First-principles data

With LAK on r²SCAN geometries, we obtain for a Zn atom (neighbours O at 1.86, 2.02, 2.11 and 2.18 Å; H at 1.68 Å; nearest metal Zn at 2.71 Å; 1.68 Å from the defect) at interstitial H (charge 0; as H on metal; nearest metals Zn at 1.7 Å, Zn at 1.7 Å, Zn at 2.6 Å, Zn at 2.7 Å and Zn at 3.0 Å) in amorphous InGaZnO4 (cooled at 270 K/ps) (remark: a learned potential made the glass; this form is never the stable one in HSE06) a site-projected s spin magnetisation (PAW sphere) of -0.001 electrons, a p spin population ρp inside the atom's PAW sphere of -0.007 electrons and a d spin density integrated over the atom's PAW sphere of 0.083 electrons.